Calculated properties

| Formula | Case | Theory | Length of the new Ni-O bond in the product [Å] |
|---|---|---|---|
| low-cristobalite SiO2(101) with 4.9 single silanol groups per square nanometre | reaction O-Ni(C5H5)* + HCOOH → O-Ni(O2CH)* + CpH (co-reactant's ligand exchange; following O-H* + NiCp2 → O-Ni(C5H5)* + CpH; the grafted Ni is bonded to one O of the surface), 1.63 nm² cell | r2SCAN+rVV10 | 2.02 |